First-principles data

compound, case, method, remark, result
"Si(100)-(2×1), with one H on each dimer atom, carrying the product of Si-H* + Ru(dmpd)2 → Si-Ru(dmpd)* + Hdmpd (with further changes of bonds)", "reaction RuH(dmpd)* + H2 → RuH2* + Hdmpd, 1.18 nm² cell, gas at 10 Pa", transition-state theory on rev-vdW-DF2//r2SCAN+rVV10, not checked against measurements; other bonds change too; the precursor's own reaction is doubtful, "Ea,des of the gaseous product at 250 °C (Arrhenius) 1.62 eV; log10[k_des(product) (s⁻¹)] at 250 °C 4.2"
amorphous SiO2 with 4.1 OH per nm², "reaction O-H* + Si(nBu)(OH)3 → O-Si(nBu)(OH)2* + H2O (Si(nBu)(OH)3 = butyltrihydroxysilane), 1.45 nm² cell, gas at 10 Pa", transition-state theory on r2SCAN+rVV10, not checked against measurements; one patch of a glass that a learned potential made; the slab has a lower form; with estimated vibrations, "Ea,des of the gaseous product at 250 °C (Arrhenius) 0.53 eV; log10(A_des / s⁻¹) for the gaseous product at 250 °C 14.4; log10[k_des(product) (s⁻¹)] at 250 °C 9.4"
"4H-SiC(0001), with one H on each top Si atom", "reaction Si-H* + Hf(NEtMe)4 → Si-Hf(NEtMe)3* + HNEtMe (Hf(NEtMe)4 = tetrakis(ethylmethylamido)hafnium), 1.56 nm² cell, gas at 10 Pa", transition-state theory on r2SCAN+rVV10, not checked against measurements; on the hexagonally stacked one of this polytype's two terraces, "Ea,des of the gaseous product at 250 °C (Arrhenius) 0.35 eV; log10(A_des / s⁻¹) for the gaseous product at 250 °C 15.9; log10[k_des(product) (s⁻¹)] at 250 °C 12.6"
"Cu2O(100) with 5.6 bridging OH per nm² (a model of copper's native oxide), carrying the product of O-H* + Ru(dmpd)2 → O-Ru(dmpd)* + Hdmpd", "reaction Ru(dmpd)* + H2 → RuH* + Hdmpd, A = 1.43 nm², P = 10 Pa", transition-state theory on HSE06-D3(BJ)//r2SCAN+rVV10, not checked against measurements; the precursor's own reaction is doubtful; the reference surface relaxed to a lower form, "Ea,des of the gaseous product at 250 °C (Arrhenius) 2.37 eV; log10[k_des(product) (s⁻¹)] at 250 °C -2.2"
bare Cu(111), "reaction C12H28NSi* + H2O → SiMe2(nOct)(NMe2) + OH* at a full inhibitor layer of (dimethylamino)dimethyl(octyl)silane (bound by SiMe2(nOct)(NMe2) → SiC12H28N* + ½ H2; 1.3 per nm²), 1.48 nm² cell, gas at 10 Pa", transition-state theory on r2SCAN+rVV10, this method missed its lab check on layers' densities and losses, "Ea,des of the gaseous product at 250 °C (Arrhenius) 1.66 eV; log10(A_des / s⁻¹) for the gaseous product at 250 °C 19.5; log10[k_des(product) (s⁻¹)] at 250 °C 3.6"
"hydroxylated hexagonal La2O3(0001), with 10.0 OH per nm²", "reaction Ru(dmbd)(CO)3 → Ru(dmbd)(CO)2* + CO (Ru(dmbd)(CO)3 = tricarbonyl(2,3-dimethylbutadiene)ruthenium), 1.20 nm² cell, gas at 10 Pa", transition-state theory on optB88-vdW//r2SCAN+rVV10, "not checked against measurements; the slab has a lower form; the surface has many forms, and lower ones may exist", "Ea,des of the gaseous product at 250 °C (Arrhenius) 0.21 eV; log10[k_des(product) (s⁻¹)] at 250 °C 11.8"
"model Ru native oxide: disordered RuO2 overlayer on Ru(0001), 3.8 OH per nm²", "reaction [C4H9O3P]H* + Ru(EtCp)2 → [C4H9O3P]Ru(EtCp)* + EtCpH (Ru(EtCp)2 = bis(ethylcyclopentadienyl)ruthenium) at a full inhibitor layer of butylphosphonic acid (bound by BuPO3H2 + OH* → PC4H10O3* + H2O; 3.8 per nm²), less one molecule per cell,, A = 1.57 nm², P = 10 Pa", transition-state theory on optB88-vdW//r2SCAN+rVV10, not checked against measurements; its electronic state is in doubt; one patch of a glass that a learned potential made; the reference layer relaxed to a lower form; with estimated vibrations, "Ea,des of the gaseous product at 250 °C (Arrhenius) 1.21 eV; log10[k_des(product) (s⁻¹)] at 250 °C 6.4"
unpassivated a-HfO2 slab without adsorbates, "reaction Ru(PhEt)(Et-chd) → Ru(PhEt)* + Et-chd (Ru(PhEt)(Et-chd) = (1-ethyl-1,4-cyclohexadiene)(ethylbenzene)ruthenium), A = 1.19 nm², P = 10 Pa", transition-state theory on ωB97M-V//r2SCAN+rVV10, not checked against measurements; one patch of a glass that a learned potential made, "Ea,des of the gaseous product at 250 °C (Arrhenius) 0.93 eV; log10[k_des(product) (s⁻¹)] at 250 °C 7.9"